## MoP (space group P3m1), Ca substituting for Mo, 1 in 18
DFT-PBEsol results
electronic density of states near the Fermi level (within about 0.4 eV): 0.412 states/eV per atom

## GeSiC3 (space group Cm), neutral vacancy on the Ge sublattice (site 1 of 2), 50-atom cell
DFT-PBEsol results
remark: doubtful: it relaxed to a cell whose proportions differ from the given one's by over 8%
electronic density of states near the Fermi level (within about 0.4 eV): 0.129 states/eV per atom

## MgAgCl3 (space group P-31m)
DFT (LDA) results
conduction-band effective mass: 0.41 mₑ

## CoPt3 (space group Pm-3m), Li substituting for Pt, 1 in 24
PBEsol+DMFT results
maximum long-time d-shell magnetic moment in the paramagnetic phase: 1.615 μ_B
largest equal-time local magnetic moment of any d shell: 1.919 μ_B

## GeSi5 (001) (space group P2/c), 12.3 Å film, hydrogen-capped
hybrid DFT (HSE06) results
theoretical band gap: 1.72 eV

## NiCu3 (110) (space group P4/mmm), 8.8 Å film
r²SCAN+rVV10 results
electronic density of states near the Fermi level (within about 0.2 eV): 0.596 states/eV per atom

## Ba3Mg2 (101) (space group P4/mmm), 4.2 Å film
hybrid DFT (HSE06) results
remark: doubtful: it includes the strain energy of another functional's geometry
surface formation energy: 0.46 J/m2

## FrLuSe2, slab model of the (11-20) surface, about 8 Å thick (on the ordered crystal's own axes)
BEEF-vdW results
ionization potential (IP): 4.38 eV